Calculated properties

When AlCl₂(H₂O)–OAl(OH)₂(H₂O) + H₃O⁺(aq) (Al–O acid hydrolysis, Al₂O₃ cluster model) (with 3 extra water molecules treated explicitly, 1 mol L⁻¹ etchant, via hydrolysis) is calculated with r2SCAN-D4/SMD//B3LYP-D4 (remark: this method missed its lab check; the metal has fewer neighbors than in many solids, so may react far more easily than its film; the metal may hold too few waters; ωB97M-V's barriers on metals are below measured ones; forms with a further bridge, which can be much lower, were left out), the Gibbs energy barrier at 25 °C (largest rise from the reactants or any minimum reached first) is 31.7 kJ/mol and the log10 of the Eyring rate per bond in s⁻¹ (25 °C, 1 mol/L of etchant) is 7.2. We ran optB88-vdW on rev-vdW-DF2 geometries on an ordered monolayer of the carboxylic acid C7HF5O2 (R-COOH → RCOO* + ½ H2, R = pentafluorophenyl) on bare NiAl(110) (3.46 molecules per nm², 2 per cell) (remark: not checked against measurements; noisy by about 0.05 eV) and found that its work function of the uncoated surface is 4.89 eV. We ran HSE06-D3(BJ)//r2SCAN+rVV10 with a ωB97M-V cluster correction on the reaction Si-H* + SiH(NMe2)3 → Si-SiH(NMe2)2* + HNMe2 (ligand exchange on a hydrogen-ended surface) on Si(111), with one H on each top Si atom (1.15 nm² cell) (remark: not checked against measurements; a higher saddle may lie on the way; the saddle covers only part of the step) and found that its activation barrier (from the adsorbed state) is 1.46 eV, its transition-state energy (relative to the separated reactants) is 0.83 eV, its reverse barrier (from the adsorbed products) is 0.99 eV and its overall barrier (largest rise from any state to a later one, desorption included) is 1.46 eV. We ran r2SCAN on HSE06 geometries on a complex of iron replacing gallium and zinc replacing gallium in monoclinic gallium(III) oxide (charge 0, spin 2, on the Ga site with 4 O at a mean 1.84 Å and the Ga site with 6 O at a mean 2.00 Å, about C1 symmetry, nucleus: O with 1 Fe at 1.75 Å, 1 Zn at 2.03 Å and 1 Ga at 2.05 Å, 1.75 Å from the atom with the most spin) (remark: in a test radical the isotropic part was over 25% off the all-electron value) and found that its isotropic ¹⁷O hyperfine coupling a is -8.88 MHz and its axial ¹⁷O hyperfine coupling b (A∥ = a + 2b) is 7.67 MHz.